Crystal, Symmetry, Method, Result
BiCuS2, R-3m, r2SCAN+rVV10 shifted to the HSE06 gap, refractive index at long wavelengths 2.83; electronic permittivity 7.99; refractive index at 589 nm 3.17; birefringence at long wavelengths 0.082; birefringence at 589 nm 0.027; onset of direct absorption at 1 per μm 2.48 eV
BiCuNiSe3, P212121, r2SCAN shifted to the HSE06 gap, refractive index at long wavelengths 4.30; electronic permittivity 18.5; refractive index at 589 nm 4.51; birefringence at long wavelengths 0.259; birefringence at 589 nm 0.486; onset of direct absorption at 1 per μm 1.22 eV
Ba2La2NiW2O12, R-3m, r2SCAN+U shifted to the HSE06 gap, refractive index at long wavelengths 2.16; electronic permittivity 4.69; refractive index at 589 nm 2.22; birefringence at long wavelengths 0.065; birefringence at 589 nm 0.075; Abbe number 28
LiLa2FeO6, R-3, r2SCAN+U shifted to the HSE06 gap, refractive index at long wavelengths 2.48; electronic permittivity 6.14; refractive index at 589 nm 2.70; birefringence at long wavelengths 0.024; birefringence at 589 nm 0.024; Abbe number 6.9
C12H12CaN2O8, P21/c, r2SCAN+rVV10 shifted to the HSE06 gap, refractive index at long wavelengths 1.78; electronic permittivity 3.17; refractive index at 589 nm 1.84; birefringence at long wavelengths 0.469; birefringence at 589 nm 0.553; Abbe number 16
Ba2CaAmO6, P21/c, r2SCAN shifted to the HSE06 gap, refractive index at long wavelengths 2.08; electronic permittivity 4.34; refractive index at 589 nm 2.22; birefringence at long wavelengths 0.051; birefringence at 589 nm 0.063; onset of direct absorption at 1 per μm 2.40 eV
TlCoCrF6, Cm, r2SCAN+U shifted to the HSE06 gap, refractive index at long wavelengths 1.63; electronic permittivity 2.64; refractive index at 589 nm 1.65; birefringence at long wavelengths 0.008; birefringence at 589 nm 0.008; Abbe number 39
K4V(CN)6, P21/c, r2SCAN shifted to the HSE06 gap, refractive index at long wavelengths 1.64; electronic permittivity 2.68; refractive index at 589 nm 1.67; birefringence at long wavelengths 0.017; birefringence at 589 nm 0.018; Abbe number 26